DFT results

According to DFT-PBE, WC-type NbN (remark: without LO-TO splitting) has a top optical phonon of 523 cm⁻¹. According to MACE-MPA-0 (machine-learned potential), Sr3Hf2SnO9 (#164) (remark: without LO-TO splitting) has a top optical phonon of 797 cm⁻¹. According to DFT-PBEsol, Pd2Si (#62) (remark: without LO-TO splitting) has a top optical phonon of 427 cm⁻¹. According to revPBE+D3(BJ), chalcopyrite CuGaSe2 (#122) (P = 6 GPa) (remark: without LO-TO splitting) has a top optical phonon of 280 cm⁻¹. Experimentally, CuGaSe2 (chalcopyrite, I-42d) at ambient pressure has a highest zone-centre phonon of 273 cm⁻¹ (single crystal, E mode, Raman). According to PET-OMat-S (machine-learned potential), a 2D form of PtAsF (+1.5% in-plane uniaxial strain perpendicular to the shortest lattice vector) (remark: without LO-TO splitting) has a top optical phonon of 314 cm⁻¹. According to MACE-MPA-0 (machine-learned potential), BaSrHfNbO6 (#47) (remark: without LO-TO splitting) has a top optical phonon of 669 cm⁻¹. According to DFT-PBEsol, CoNiSi2 (P4/mmm) (remark: without LO-TO splitting) has a top optical phonon of 394 cm⁻¹. At the DFT-PBEsol level, CdHgSeTe (P3m1) (-1.5% uniaxial strain along [0001]) (remark: without LO-TO splitting) shows a top optical phonon of 164 cm⁻¹. According to PET-OMAD-S (machine-learned potential), RhCuAl2 (P4/mmm) (remark: without LO-TO splitting) has a top optical phonon of 363 cm⁻¹. At the BLYP level, W2MoN3 (#38) (remark: without LO-TO splitting) shows a top optical phonon of 530 cm⁻¹. According to PET-MAD-S 1.6 (machine-learned potential), CsCl-type MgPd (Pm-3m) (+2% uniaxial strain along [001]) (remark: without LO-TO splitting) has a top optical phonon of 243 cm⁻¹. According to MACE-MPA-0 (machine-learned potential), InGaAlSb3 (#156) (ε = +3.6% along [11-20], all other strain components zero) (remark: without LO-TO splitting) has a top optical phonon of 277 cm⁻¹.